Calculated properties

Calculations on PdAg2F (space group R3m) with r2SCAN yield a mass density of 9.60 g/cm^3, an energy above the convex hull of competing phases of 33 meV per atom and a N(EF) of 0.41 per eV per atom.

Calculations on TiVRe10N6 (space group P3m1) with r2SCAN yield a mass density of 16.78 g/cm^3, an energy above the convex hull of competing phases of 21 meV per atom, a cohesive energy of 6.74 eV atom⁻¹ and a N(EF) of 0.30 per eV per atom.

Calculations on TiNb12Se25 (space group Pm) with r2SCAN+rVV10 yield a mass density of 5.84 g/cm^3, an energy above the convex hull of competing phases of 40 meV per atom, a cohesive energy of 5.05 eV atom⁻¹ and a N(EF) of 0.27 per eV per atom.

Calculations on PbBiCuO2Se (space group P4/nmm) with r2SCAN+rVV10 yield a mass density of 9.10 g/cm^3, an energy above the convex hull of competing phases of 13 meV per atom and a cohesive energy of 3.96 eV atom⁻¹.

With r2SCAN, we obtain for Mn2Co2PdSb2 (space group P-4m2) a mass density of 8.42 g/cm^3, an energy above the convex hull of competing phases of 71 meV per atom, a cohesive energy of 3.81 eV atom⁻¹ and a N(EF) of 0.34 per eV per atom.

With r2SCAN+U, we obtain for VP2O7 (space group P-1) a mass density of 2.69 g/cm^3 and an energy above the convex hull of competing phases of -9 meV per atom.

Calculations on CuMg5Sn11TaO30 (space group Cm) with HSE06 yield a mass density of 5.73 g/cm^3 and an energy above the convex hull of competing phases of 79 meV per atom.

Calculations on CsY2Te3 (space group P-3m1) with r2SCAN+rVV10 yield a mass density of 5.46 g/cm^3, an energy above the convex hull of competing phases of 10 meV per atom, a cohesive energy of 4.46 eV atom⁻¹ and a N(EF) of 0.28 per eV per atom.

Calculations on Li2HfN2 (space group P63/mmc) with PBEsol yield a mass density of 7.47 g/cm^3 and an energy above the convex hull of competing phases of 171 meV per atom.

Calculations on ZnHfN2 (space group Pna21) with r2SCAN yield a mass density of 8.44 g/cm^3, an energy above the convex hull of competing phases of 56 meV per atom and a cohesive energy of 5.47 eV atom⁻¹.

Calculations on SrMgSn2O6 (space group R-3) with r2SCAN+rVV10 yield a mass density of 5.75 g/cm^3, an energy above the convex hull of competing phases of 69 meV per atom and a cohesive energy of 5.16 eV atom⁻¹.

With r2SCAN, we obtain for Ni2SnTe2Se (space group P21) a mass density of 7.80 g/cm^3, an energy above the convex hull of competing phases of 65 meV per atom, a cohesive energy of 3.51 eV atom⁻¹ and a N(EF) of 0.52 per eV per atom.